Calculated properties

Formula & Space group & Theory & n(Ba 5p) per atom summed over filled states & DOS-weighted average of E − E$_{F}$ over occupied Ba 5p states [eV] & n(Au 5d) per atom summed over filled states & DOS-weighted average of E − E$_{F}$ over occupied Au 5d states [eV] & n(Ga 4s) per atom summed over filled states & DOS-weighted average of E − E$_{F}$ over occupied Ga 4s states [eV] \\
\hline
GaAuBa$_{2}$ & R3m & r2SCAN+rVV10 & 6.0 & -14.31 & 9.7 & -4.89 & 1.6 & -6.01 \\